SnTi2Se6 (R-3) / rVV10 / formation energy -0.76 eV/atom